r2SCAN run on SiC (P63mc), 4H polytype, in tension along [10-10], other stresses relaxed finished: length of the most stretched Si–C bond at 0% tensile strain = 1.885 Å, length of the most stretched Si–C bond at 1% tensile strain = 1.896 Å, length of the most stretched Si–C bond at 2.5% tensile strain = 1.914 Å, length of the most stretched Si–C bond at 5% tensile strain = 1.947 Å, length of the most stretched Si–C bond at 7.5% tensile strain = 1.985 Å, length of the most stretched Si–C bond at 10% tensile strain = 2.030 Å